Computed values

1. CsRbNaAs (P6$_{3}$mc): r2SCAN+rVV10 distance to the next valence band 0.00 eV